Simulation summary

| formula | space group | system | functional | remark | result |
|---|---|---|---|---|---|
| AgMg | Pm-3m | - | r²SCAN+D3(BJ) | - | average DOS within approximately ±0.2 eV of the Fermi level 0.259 states/eV per atom; average Fermi velocity 13.41 10⁵ m/s |
| PbSnSi3CGe4 (010) | Cm | 5.8 Å slab | PW91 | - | average DOS within approximately ±0.2 eV of the Fermi level 0.420 states/eV per atom |
| B20 NiSi | - | - | WC | - | average DOS within approximately ±0.2 eV of the Fermi level 0.338 states/eV per atom |
| Sn2SiGe3 | P3m1 | - | WC | - | average DOS within approximately ±0.2 eV of the Fermi level 0.062 states/eV per atom |
| LaScTe | P4/nmm | (100) surface, 11.1 Å film | r2SCAN | - | average DOS within approximately ±0.2 eV of the Fermi level 0.947 states/eV per atom |
| AlB2-type TaB2 (11-20) | P6/mmm | 4.6 Å slab | rSCAN | - | average DOS within approximately ±0.2 eV of the Fermi level 0.296 states/eV per atom |
| alpha′-FeCo (110) | - | 7.9 Å slab | PBEsol | - | average DOS within approximately ±0.2 eV of the Fermi level 0.713 states/eV per atom; largest local magnetic moment (spin contribution) 2.833 μB |
| TiWO4 (100) | I-4m2 | 7.8 Å slab | LDA | doubtful | average DOS within approximately ±0.2 eV of the Fermi level 0.129 states/eV per atom |